{"compound": "NbLaBa2O6", "space_group": "No. 225", "method": "PBE", "E_f [eV per atom]": -2.98}
{"compound": "ordered HfSi0.75Ge0.25", "space_group": "No. 10", "method": "PBEsol", "remark": "doubtful: it includes the strain energy of another functional's geometry", "E_f [eV per atom]": -0.52}
{"compound": "Al2YLaSe6", "space_group": "No. 155", "method": "SevenNet-l3i5 (machine-learned potential)", "E_f [eV per atom]": -1.23}
{"compound": "ScGa3O6", "space_group": "No. 146", "method": "PBE", "remark": "doubtful: it includes the strain energy of another functional's geometry", "E_f [eV per atom]": -2.18}
{"compound": "ReMoS2Te2", "space_group": "No. 31", "method": "LAK", "remark": "doubtful: it includes the strain energy of another functional's geometry", "E_f [eV per atom]": -0.33}
{"compound": "NbSnSr2O6", "space_group": "No. 123", "method": "PBEsol", "remark": "doubtful: it includes the strain energy of another functional's geometry", "E_f [eV per atom]": -2.58}
{"compound": "V3NbO8", "space_group": "No. 8", "method": "r²SCAN", "E_f [eV per atom]": -2.71}
{"compound": "SnSi5C3Ge3", "space_group": "No. 8", "method": "LAK", "remark": "doubtful: it includes the strain energy of another functional's geometry", "E_f [eV per atom]": 0.36}
{"compound": "FeTaO2Se2", "space_group": "Cmmm", "method": "PBEsol", "remark": "not the ground state", "E_f [eV per atom]": -1.19}
{"compound": "MoTi4CAs4", "space_group": "No. 156", "method": "PET-OMat-S (machine-learned potential)", "E_f [eV per atom]": -0.54}
{"compound": "Ga7P6As", "space_group": "Cm", "method": "PET-MAD-S 1.6 (machine-learned potential)", "E_f [eV per atom]": -0.51}
{"compound": "Ba2SbI", "space_group": "P3m1", "method": "PET-OMat-S (machine-learned potential)", "E_f [eV per atom]": -1.40}
{"compound": "Zr4HfO10", "space_group": "Immm", "method": "LDA", "remark": "doubtful: it includes the strain energy of another functional's geometry", "E_f [eV per atom]": -3.93}
{"compound": "Mg4SnSeTe4", "space_group": "R3m", "method": "PET-OMAD-S (machine-learned potential)", "E_f [eV per atom]": -0.77}
{"compound": "ordered Ge0.25Si0.75O2", "space_group": "No. 12", "method": "PBE", "remark": "doubtful: it includes the strain energy of another functional's geometry", "E_f [eV per atom]": -2.34}
{"compound": "GeInSbSe4", "space_group": "I-4m2", "method": "rev-vdW-DF2", "E_f [eV per atom]": -0.23}
{"compound": "AlB2N3", "space_group": "No. 155", "method": "LDA", "remark": "doubtful: it includes the strain energy of another functional's geometry", "E_f [eV per atom]": -0.99}
{"compound": "chalcopyrite SnCdAs2", "method": "SevenNet-l3i5+D3(BJ) (machine-learned potential)", "E_f [eV per atom]": -0.09, "lab value": "formation enthalpy = -60.7 kJ/mol"}
{"compound": "Be3Hg2S4Se", "space_group": "No. 160", "method": "PBEsol", "E_f [eV per atom]": -0.54}
{"compound": "L10 CuNi", "space_group": "No. 123", "method": "PW91", "E_f [eV per atom]": 0.07}
{"compound": "HfSi3O8", "space_group": "No. 156", "method": "LDA", "E_f [eV per atom]": -3.18}
{"compound": "V2Cd2O7", "space_group": "No. 12", "method": "PW91", "remark": "doubtful: it includes the strain energy of another functional's geometry", "E_f [eV per atom]": -2.03}
{"compound": "TiZrSrBaO6", "space_group": "No. 82", "method": "PBEsol", "E_f [eV per atom]": -3.31}
{"compound": "inverse perovskite SrLiH3", "space_group": "No. 221", "method": "PBEsol", "E_f [eV per atom]": -0.57}